Simulation summary

compound	space group	system	method	result
ZnTeO4	P2/c	at 600 K	DFT-r2SCAN	lattice thermal conductivity (a) 3.2 W/(m K); lattice thermal conductivity (b) 2.7 W/(m K); lattice thermal conductivity (c) 3.5 W/(m K)
triclinic copper(II) hexafluorozirconate	P-1, triclinic	at 300 K	DFT-r2SCAN	lattice thermal conductivity (a) 2.3 W/(m K); lattice thermal conductivity (b) 1.9 W/(m K); lattice thermal conductivity (c) 2.8 W/(m K)
orthorhombic TiCaN2	Pmmn, orthorhombic	at 300 K	DFT-r2SCAN	lattice thermal conductivity 7.7 W/(m K); isotopically pure lattice thermal conductivity 7.7 W/(m K); lattice thermal conductivity in 100 nm grains 6.1 W/(m K); lattice thermal diffusivity 3.3 mm²/s; isochoric heat capacity 2.35 MJ/(m³ K); heat capacity weighted anharmonic linewidth percent of frequency 2.7
rhombohedral Ba3GaB3O9	R-3, rhombohedral	at 600 K	DFT-r2SCAN	lattice thermal conductivity (a) 1.5 W/(m K); lattice thermal conductivity (b) 1.5 W/(m K); lattice thermal conductivity (c) 2.1 W/(m K)
half-Heusler PtErSb	-	at 600 K	DFT-r2SCAN	lattice thermal conductivity 3.1 W/(m K); isotopically pure lattice thermal conductivity 3.2 W/(m K); lattice thermal conductivity in 100 nm grains 2.4 W/(m K); lattice thermal diffusivity 1.8 mm²/s; isochoric heat capacity 1.77 MJ/(m³ K); heat capacity weighted anharmonic linewidth percent of frequency 1.8
trigonal BaSiTeO6	P312, trigonal	at 300 K	DFT-r2SCAN	lattice thermal conductivity (a) 11 W/(m K); lattice thermal conductivity (b) 11 W/(m K); lattice thermal conductivity (c) 4.9 W/(m K)
orthorhombic CaB4S7	Pmn21, orthorhombic	at 600 K	DFT-r2SCAN	lattice thermal conductivity (a) 1.1 W/(m K); lattice thermal conductivity (b) 1.7 W/(m K); lattice thermal conductivity (c) 2.0 W/(m K)
tetragonal MnCsAs	P4/nmm, tetragonal	at 300 K	r²SCAN+rVV10	lattice thermal conductivity 3.0 W/(m K); isotopically pure lattice thermal conductivity 3.0 W/(m K); lattice thermal conductivity in 100 nm grains 2.2 W/(m K); lattice thermal diffusivity 2.1 mm²/s; isochoric heat capacity 1.42 MJ/(m³ K); heat capacity weighted anharmonic linewidth percent of frequency 1.2